Simulation summary

[rev-vdW-DF2] HfZrCN (R3m): density of states within about 0.2 eV of the Fermi energy = 0.243 states/eV per atom, average Fermi velocity = 8.511 10⁵ m/s
[GW (G0W0 from PBE)] S (sulphur) (P3₂21), +3% uniaxial deformation along [1-100]: calculated VBM–CBM gap = 2.93 eV; vs experiment: unstrained S (Fddd): band gap = 2.5 eV